Computed values

According to DFT-r2SCAN, scheelite-type KTcO4 has an εs of 5.4.
According to r2SCAN+rVV10, trigonal Tl2CaS2 (thallium calcium sulfide) (P-3m1) has a density of 6.23 g/cm3 and a cohesive energy of the solid of 3.85 eV atom⁻¹.
According to DFT-r2SCAN, triclinic Fe3Al2Ge3 (iron aluminum germanide) (P-1) has a total magnetic moment per atom of 0.00 Bohr magnetons per atom.
According to r2SCAN+rVV10, orthorhombic SrGa3 intermetallic (Cmcm) has an E_form of -0.53 eV atom⁻¹.
At the DFT-r2SCAN level, tetragonal Ba2MnZn2As2O2 (I4/mmm) shows an E_form of -1.55 eV atom⁻¹.
According to DFT-r2SCAN, orthorhombic NaYTiO4 (sodium yttrium titanium oxide) (Pnma) has an electronic dielectric constant of 4.44, a frequency of the softest optical mode at the Brillouin-zone center of -207 cm-1 and a highest zone-centre phonon wavenumber with the longitudinal-optical (LO) correction of 730 cm-1.
According to DFT-r2SCAN, orthorhombic SrPtAl2 intermetallic (Cmcm) has a density of 6.26 g/cm3, a formation energy with respect to competing phases of -34 meV/atom, a cohesive energy of the solid of 4.55 eV atom⁻¹ and a D(EF) of 0.45 per eV per atom.
According to r2SCAN+rVV10, tetragonal LiTaN2 (lithium tantalum nitride) (I41/amd) has a total magnetic moment per atom of 0.00 Bohr magnetons per atom.
At the DFT-r2SCAN level, orthorhombic Sr4InGe3 (strontium indium germanide) (Imm2) shows a min. plasma freq. over all directions of 0.66 eV, a maximum plasma frequency over all directions of 3.96 eV, a root mean square Fermi velocity of 5.92 10⁵ m/s, a resistivity–MFP product of 42.6 10⁻¹⁶ Ω m², a ρ0λ along the optimal transport axis of 19.2 10⁻¹⁶ Ω m² and a ρ × λ (worst-case axis) of 616.6 10⁻¹⁶ Ω m².
At the Boltzmann equation in PET-MAD, on a structure that the potential relaxed and DFT didn't level, trigonal Y4O5S (P-3m1) (temperature: 300) shows an off-diagonal share of the lattice thermal conductivity at 300 K in an MLIP-based BTE calculation of 8 %, a fractional four-phonon scattering rate Γ4/Γ_tot of heat-carrying phonons at 300 K from the Boltzmann transport equation (BTE) using an ML interatomic potential of 9 % and a MLIP-BTE mean free path Λ50 at 50% thermal conductivity accumulation at 300 K of 11.7 nm.
At the r2SCAN+rVV10 with independent particles and HSE06's gap, at long wavelengths level, tetragonal InSbO4 (I41md) shows a long-wavelength birefringence in the independent-particle approximation of 0.078 and a long-wavelength refractive index (IPA) of 1.97.
At the DFT-r2SCAN level, a (001) slab of orthorhombic La3CuGe2 (lanthanum copper germanide) (Pnma) shows a specific surface energy of 0.87 J/m2.
According to DFT-HSE06, PdGa2Cl6 (Fm-3m) has a calculated band gap Eg of 1.62 eV.
At the r2SCAN+rVV10 level, rhombohedral Na2PdCl6 (sodium palladium chloride) (R-3) shows a mean atomic volume of 22.8 Å3/atom.
According to DFT-PBEsol, Li2PtAl (F-43m) has a square-wire resistivity ρ (w = 8 nm, T = 300 K, SOC included) of 20.7 μΩ·cm.
According to DFT-HSE06, tetragonal PbLaO2Cl (I4mm) has a calculated band gap Eg of 4.02 eV.
According to DFT-PBEsol, cubic perovskite SrPdH3 has a density of 6.00 g/cm3 and a D(EF) of 0.13 per eV per atom.
At the a learned potential, at 300 K with vibrations, on a structure that the potential relaxed and DFT didn't level, Tb3ZnTl2 (P-3m1) shows a mean atomic volume at T = 300 K from a machine-learned force field with lattice vibrations of 25.45 Å3/atom.
According to r2SCAN+rVV10, rhombohedral YBO3 (R-3c) has a density of 4.16 g/cm3 and a cohesive energy of the solid of 7.23 eV atom⁻¹.
At the r2SCAN+rVV10 level, tetragonal Be8P2Se5 (P42/nmc) shows an E_form of -0.73 eV atom⁻¹.
At the r2SCAN+rVV10 level, monoclinic ZrTi3C2F4 (Pm) shows an integrated solar absorptance A_sol of an optically flat surface of 46 %, a Q_LSP (−ε′/ε″) at 633 nm of 0.00 and a R at 633 nm of 49 %.
According to DFT-r2SCAN, Li2BeB (R3m) has an E_form of 0.18 eV atom⁻¹.
According to DFT-r2SCAN, tetragonal ZrMo2C (zirconium molybdenum carbide) (I4/mmm) has a root mean square Fermi velocity of 6.33 10⁵ m/s.
According to DFT-r2SCAN, rhombohedral CeHf3N4 (cerium hafnium nitride) (R-3m) has an E_form of -1.89 eV atom⁻¹.